Computed values

DFT-r2SCAN run on Fe2Mn2Sc4Si3Ge in Pm, No. 6, (010) in-plane biaxial strain of +3% finished: largest Ge–ligand distance in the first coordination shell = 2.814 angstrom, lattice strain Δd/d_0 of the (010) planes = -3.434 %
DFT-HSE06 run on PdGeS in Pca21, No. 29, (010) in-plane biaxial strain of +0.75% finished: largest Ge–ligand distance in the first coordination shell = 2.486 angstrom, lattice strain Δd/d_0 of the (010) planes = -0.364 %
DFT-r2SCAN run on Ti3Zr2Ge4 in P21/c, No. 14, (001) in-plane biaxial strain of +2.4% finished: largest Ge–ligand distance in the first coordination shell = 3.031 angstrom, lattice strain Δd/d_0 of the (001) planes = -1.182 %
DFT-r2SCAN run on Al3Sc2SiGe in P-1, No. 2, (001) in-plane biaxial strain of +3% finished: largest Ge–ligand distance in the first coordination shell = 2.986 angstrom, lattice strain Δd/d_0 of the (001) planes = -1.423 %
DFT-r2SCAN run on TaTiVGe3 in Imm2, No. 44, under an applied pressure of 5 GPa finished: largest Ge–ligand distance in the first coordination shell = 2.599 angstrom, dilatation ΔV/V = -3.354 %
DFT-HSE06 run on SnGeSi8 in Imm2, No. 44, ε_[001] = +1%, uniaxial finished: largest Ge–ligand distance in the first coordination shell = 2.411 angstrom, average transverse strain = -0.264 %
r²SCAN+rVV10 run on Ge2SeTe in Pmn21, +1.2% biaxial strain in the (010) plane finished: largest Ge–ligand distance in the first coordination shell = 2.746 angstrom, lattice strain Δd/d_0 of the (010) planes = -0.581 %
DFT-r2SCAN run on TiSiGe in Amm2, No. 38, (010) in-plane biaxial strain of +0.75% finished: largest Ge–ligand distance in the first coordination shell = 3.281 angstrom, lattice strain Δd/d_0 of the (010) planes = -0.425 %
DFT-r2SCAN run on PdTiGe in Pnma, No. 62, under an applied pressure of 5 GPa finished: largest Ge–ligand distance in the first coordination shell = 2.774 angstrom, dilatation ΔV/V = -2.818 %
DFT-r2SCAN run on SnSi4Ge4C in Cm, No. 8, (100) in-plane biaxial strain of +0.75% finished: largest Ge–ligand distance in the first coordination shell = 2.632 angstrom, lattice strain Δd/d_0 of the (100) planes = -0.306 %
DFT-r2SCAN run on Hf3GeO in Cmcm, No. 63, ε_[100] = -2.4%, uniaxial finished: largest Ge–ligand distance in the first coordination shell = 2.810 angstrom, average transverse strain = 0.826 %
DFT-r2SCAN run on NbGe in Immm, No. 71, ε_[100] = -0.75%, uniaxial finished: largest Ge–ligand distance in the first coordination shell = 2.724 angstrom, average transverse strain = 0.150 %
HSE06+D3 run on GeH3Cl in Cmc21, at 4 GPa finished: largest Ge–ligand distance in the first coordination shell = 1.505 angstrom, dilatation ΔV/V = -24.07 %
DFT-r2SCAN run on AuPd8Ge2 in C2/m, No. 12, (001) in-plane biaxial strain of -1.5% finished: largest Ge–ligand distance in the first coordination shell = 2.692 angstrom, lattice strain Δd/d_0 of the (001) planes = 1.876 %
DFT-r2SCAN run on Co3FeGe in Cmcm, No. 63, under an applied pressure of 4 GPa finished: largest Ge–ligand distance in the first coordination shell = 2.449 angstrom, dilatation ΔV/V = -1.974 %
DFT-HSE06 run on Hg2Cu4SiGeS4Se4 in P1, No. 1, under an applied pressure of 8 GPa finished: largest Ge–ligand distance in the first coordination shell = 2.321 angstrom, dilatation ΔV/V = -9.202 %